WMoS4 [P-6m2], -1% biaxial strain in the (0001) plane
functional: DFT-LDA
energy relative to the unstrained cell: 3.584 meV/atom
mean in-plane stress, positive in tension: -3.179 GPa

barium strontium titanium oxide (BaSrTi₂O₆) [P4mm], +1.2% strain applied along the [100] axis
functional: r2SCAN+D3(BJ)
energy relative to the unstrained cell: 1.413 meV/atom
uniaxial stress, positive in tension: 3.034 GPa

lead tin selenide (Pb₄SnSe₅) [I4/mmm], -1% equibiaxial strain in (001)
functional: LAK
energy relative to the unstrained cell: 2.402 meV/atom
mean in-plane stress, positive in tension: -1.270 GPa

SiGe [Iba2], +3.6% equibiaxial strain in (001)
functional: Tersoff (force field)
energy relative to the unstrained cell: 21.65 meV/atom
mean in-plane stress, positive in tension: 4.800 GPa

nickel sulfide (NiS) [Fm3̄m], -1% equibiaxial strain in (001)
functional: WC
remark: doubtful: it includes the strain energy of another functional's geometry
energy relative to the unstrained cell: 3.777 meV/atom

CdZnSSe [Pmm2], +2% equibiaxial strain in (010)
functional: SevenNet-l3i5 (machine-learned potential)
energy relative to the unstrained cell: 5.363 meV/atom
mean in-plane stress, positive in tension: 1.723 GPa

calcium chloride (CaCl₂), nanosheet, biaxial strain ε∥ = -1.2%
functional: MACE-MPA-0 (machine-learned potential)
energy relative to the unstrained cell: 1.328 meV/atom
mean in-plane stress, positive in tension: -0.360 N/m

CoPd₃Cu₂Sn₆ intermetallic [P3̄m1], -1% strain applied along the [0001] axis
functional: CHGNet 0.3.0 (machine-learned potential)
energy relative to the unstrained cell: 0.308 meV/atom
uniaxial stress, positive in tension: -0.530 GPa

RhCo intermetallic [P6̄m2], +1.5% equibiaxial strain in (112̄0)
functional: MACE-MPA-0 (machine-learned potential)
energy relative to the unstrained cell: 7.581 meV/atom
mean in-plane stress, positive in tension: 6.152 GPa

copper indium aluminum oxide (Cu₂InAlO₄) [R3̄m], +1% strain applied along the [0001] axis
functional: MACE-MPA-0 (machine-learned potential)
energy relative to the unstrained cell: 1.205 meV/atom
uniaxial stress, positive in tension: 3.138 GPa

cadmium magnesium oxide (CdMg₃O₄) [Cm], applied [010]–[001] shear of +5.4%
functional: MACE-MPA-0 (machine-learned potential)
energy relative to the unstrained cell: 3.934 meV/atom
shear stress: 1.797 GPa

3C-SiC, +3% [110] uniaxial strain, lateral dimensions fixed
functional: PET-MAD-S 1.6 (machine-learned potential)
energy relative to the unstrained cell: 13.22 meV/atom
uniaxial stress, positive in tension: 13.24 GPa

1T-HfS₂, (0001) biaxial strain, ε∥ = +1.6%, ε⊥ = 0
functional: PET-OMat-S+D3(BJ) (machine-learned potential)
energy relative to the unstrained cell: 5.789 meV/atom
mean in-plane stress, positive in tension: 2.657 GPa

iron nickel boride (FeNiB₂) [I4̄m2], -4.5% equibiaxial strain in (110)
functional: MACE-MPA-0 (machine-learned potential)
energy relative to the unstrained cell: 55.53 meV/atom
mean in-plane stress, positive in tension: -28.98 GPa

Sr3SnTi2O9 [Cmmm], +1.6% biaxial strain in the (001) plane
functional: rigid-ion Morse (force field)
energy relative to the unstrained cell: 5.455 meV/atom
mean in-plane stress, positive in tension: 4.234 GPa

Zn2PCl [P3m1], -0.75% biaxial strain in the (0001) plane
functional: PBEsol+D3(BJ)
energy relative to the unstrained cell: 1.239 meV/atom
mean in-plane stress, positive in tension: -1.306 GPa

CrB-type CaSi [Cmcm], -3% strain applied along the [010] axis
functional: SevenNet-l3i5 (machine-learned potential)
energy relative to the unstrained cell: 5.938 meV/atom
uniaxial stress, positive in tension: -2.726 GPa

Ti₅Ga₄ intermetallic [P6₃/mcm], -0.8% equibiaxial strain in (0001)
functional: PET-MAD-S 1.6 (machine-learned potential)
energy relative to the unstrained cell: 1.678 meV/atom
mean in-plane stress, positive in tension: -2.231 GPa

molybdenum sulfide (MoS₂), nanosheet, biaxial strain ε∥ = -1.2%
functional: PET-MAD-S 1.6 (machine-learned potential)
energy relative to the unstrained cell: 5.023 meV/atom
mean in-plane stress, positive in tension: -2.345 N/m

Sc₂Zn₂CP₂ [P6̄m2], -2.4% equibiaxial strain in (0001)
functional: PET-MAD-S 1.6 (machine-learned potential)
energy relative to the unstrained cell: 14.20 meV/atom
mean in-plane stress, positive in tension: -5.880 GPa

yttrium lutetium oxide (YLuO₃) [P3m1], +2.4% equibiaxial strain in (0001)
functional: DFT (PBE)
energy relative to the unstrained cell: 12.91 meV/atom
mean in-plane stress, positive in tension: 6.408 GPa

Sn2SiGe3 [Imm2], -1% biaxial strain in the (001) plane
functional: GFN1-xTB (tight binding)
energy relative to the unstrained cell: 1.424 meV/atom
mean in-plane stress, positive in tension: -0.893 GPa

gallium aluminum oxide (Ga₃AlO₆) [Cm], -1.6% equibiaxial strain in (001)
functional: PET-OMat-S (machine-learned potential)
energy relative to the unstrained cell: 5.856 meV/atom
mean in-plane stress, positive in tension: -5.542 GPa

Mo₆Al₇ intermetallic [R3̄m], +0.8% strain applied along the [112̄0] axis
functional: EAM (force field)
energy relative to the unstrained cell: 0.621 meV/atom
uniaxial stress, positive in tension: 1.521 GPa

zirconium tin sulfide (ZrSnS₄), nanosheet, biaxial strain ε∥ = -0.5%
functional: DFT-LDA
energy relative to the unstrained cell: 0.731 meV/atom
mean in-plane stress, positive in tension: -0.442 N/m

Si₂CGe [I4̄2d], +1.5% equibiaxial strain in (100)
functional: DFT (PBEsol)
energy relative to the unstrained cell: 4.749 meV/atom
mean in-plane stress, positive in tension: 3.530 GPa

NbCoCu [Imma], +1.2% uniaxial strain along [001]
functional: PET-OMat-S (machine-learned potential)
energy relative to the unstrained cell: 0.896 meV/atom
uniaxial stress, positive in tension: 1.839 GPa

Mn₂FeCo intermetallic [P4/mmm], -1% strain applied along the [001] axis
functional: LDA (VWN)
remark: doubtful: it includes the strain energy of another functional's geometry
energy relative to the unstrained cell: -1.088 meV/atom

BeHgZn2Te4 [C2], +1.6% biaxial strain in the (001) plane
functional: SevenNet-0 (machine-learned potential)
energy relative to the unstrained cell: 3.165 meV/atom
mean in-plane stress, positive in tension: 1.084 GPa

tetragonal BaTiO₃ [P4mm], -4.5% [001] uniaxial strain, lateral dimensions fixed
functional: DFT (PBE)
energy relative to the unstrained cell: 9.884 meV/atom
uniaxial stress, positive in tension: -5.496 GPa

silver bismuth iodide (AgBiI₄) [Imma], applied [100]–[001] shear of +1.5%
functional: vdW-DF
energy relative to the unstrained cell: 0.164 meV/atom
shear stress: 0.081 GPa

CoZnO2 [P3m1], -3% biaxial strain in the (0001) plane, other dimensions held
functional: rigid-ion Morse (force field)
remark: not the ground state
energy relative to the unstrained cell: 22.47 meV/atom
mean in-plane stress, positive in tension: -10.90 GPa